According to r2SCAN+rVV10, the (130) surface plane of CdSr2As2 (#36) (Sr-terminated, with Cd beneath) has a Δz of surface Sr (positive away from the slab center) of -0.08 angstrom.

At the r2SCAN level, the (110) surface plane of BiCoZr (#216) (BiCoZr-terminated, with BiCoZr beneath) shows a Δz of surface Zr (positive away from the slab center) of -0.17 angstrom, a Δz of surface Co (positive away from the slab center) of -0.21 angstrom and a Δz of surface Bi (positive away from the slab center) of 0.25 angstrom.

According to r2SCAN, the (010) surface of MoCr2C (Cmcm) (ending in C over 2 Cr) has a Δz of surface C (positive away from the slab center) of -0.39 angstrom.

According to r2SCAN, the (010) surface plane of Zr2CO (#15) (terminated by O (out of Zr2CO), with Zr2C (out of Zr2CO) and Zr2CO beneath) has a Δz of surface O (positive away from the slab center) of -0.28 angstrom.

According to r2SCAN+U, the (11-1) surface plane of VZrO4 (#13) (O-terminated, with 2 O beneath) has a Δz of surface O (positive away from the slab center) of 0.07 angstrom.

According to r2SCAN, the (110) surface plane of sulvanite NbCu3Se4 (#215) (terminated by a half-occupied layer of Cu2Se2, with CuNbSe2 beneath) has a Δz of surface Cu (positive away from the slab center) of -0.36 angstrom and a Δz of surface Se (positive away from the slab center) of 0.02 angstrom.

At the r2SCAN level, the (110) surface plane of SrP3 (#12) (Sr-terminated, with P beneath) shows a Δz of surface Sr (positive away from the slab center) of -0.35 angstrom.

According to r2SCAN, the (001) surface plane of RhFeLaGe2 (#119) (terminated by a half-occupied layer of La, with Ge beneath) has a Δz of surface La (positive away from the slab center) of -0.47 angstrom.

At the r2SCAN level, the (10-10) surface plane of Cr2P (#189) (Cr-terminated, with P beneath) shows a Δz of surface Cr (positive away from the slab center) of -0.18 angstrom.

At the r2SCAN+U level, the (010) surface plane of Mo2Ba5O10 (#9) (terminated by a half-occupied layer of Ba4O2, with O beneath) shows a Δz of surface O (positive away from the slab center) of -0.16 angstrom.

According to r2SCAN, the (11-20) surface plane of CuLuO2 (#194) (CuLuO2-terminated, with CuLuO2 beneath) has a Δz of surface Cu (positive away from the slab center) of -0.15 angstrom, a Δz of surface O (positive away from the slab center) of -0.09 angstrom and a Δz of surface Lu (positive away from the slab center) of -0.19 angstrom.

At the r2SCAN level, the (110) surface plane of MoGd2O6 (#15) (O-terminated, with O, O, Mo, 2 O, Gd and O beneath) shows a Δz of surface O (positive away from the slab center) of -0.07 angstrom.